Computed values

crystal, space group, system, theory, remark, result
gaseous WOCl2, -, name: dichlorooxotungsten, ωB97M-V//ωB97X-D3(BJ), -, W 5d share of the extra electron's orbital in the relaxed anion 66 %; W 6s share of the extra electron's orbital in the relaxed anion 32 %; root-mean-square radius of the extra electron's orbital in the relaxed anion 1.6 Å
gaseous Co(CH3N(CH3)CH2CHN(CH3)CH3)Cl2, -, -, ωB97X-D3(BJ), spin-contaminated, dipole moment 6.86 D
gas-phase dissociative ionization e⁻ + BMe2(OSiMe3) → BMe(OSiMe3) + CH3⁺ + 2 e⁻, -, -, B2GP-PLYP-D3(BJ)//ωB97X-D3(BJ), not checked against measurements, thermochemical threshold energy at 0 K 14.00 eV
gaseous Sn(OH), -, name: hydroxotin, ωB97M-V//ωB97X-D3(BJ), -, Sn 5p share of the orbital emptied by vertical ionization 93 %; root-mean-square radius of the orbital emptied by vertical ionization 1.9 Å
the reaction HCO* → CH* + O* on Si-terminated TaSi2(10-12), -, -, rev-vdW-DF2, this method missed its lab check, activation barrier from the adsorbed reactant 0.26 eV
"monoclinic Hf0.5Zr0.5O2, space group P21/c, with Ge substituted on 6.25% of the cation sublattice", -, "clamped to the polar phase's (001) plane at -2% biaxial strain, in its own lowest orientation, one quasi-random Hf15Zr15Ge2O64 cell", HSE06 on r²SCAN+rVV10 geometries, not checked against measurements, highest filled level relative to the polar Pca21 film's (aligned at the anions) 0.08 eV; lowest empty level relative to the polar Pca21 film's (aligned at the anions) -0.25 eV
amorphous HfO2 and amorphous SiO2 between TiN(001) electrodes with 1.7 more O per nm², -, added Si atom (bonded to 4 O at 1.62 to 1.68 Å; 3.4 Å into the amorphous HfO2 from the electrode's outer plane) at Si on Hf's site (3.4 Å into the amorphous HfO2 from the electrode's outer plane) in a stack, PBEsol ΔSCF on r²SCAN geometries, atoms' shifts narrowly missed their lab check; one small model of the interface; includes a wider rearrangement of the stack; the shift's zero is unsure by a few tenths of an eV; the frozen core made Si's shifts 12% too large in test molecules; includes this model's interface dipole, core-level Si 2p binding-energy shift (relative to the mean line 3 to 5.5 Å from the metal in the amorphous SiO2 without the defect) -0.29 eV; initial-state part of the Si 2p shift (relative to the mean line 3 to 5.5 Å from the metal in the amorphous SiO2 without the defect) 0.17 eV; final-state (screening) part of the Si 2p shift (relative to the mean line 3 to 5.5 Å from the metal in the amorphous SiO2 without the defect) -0.46 eV
Rh, Fm-3m, "F trapped at a vacancy, vacancies in equilibrium, under 1 bar each of HF and H2, if no compound forms", r²SCAN+rVV10 on rescaled r²SCAN geometries, not checked against measurements, log10 of the solubility in F atoms per host atom (100 °C) -53.0; log10 of the solubility in F atoms per host atom (400 °C) -30.5; log10 of the solubility in F atoms per host atom (800 °C) -20.0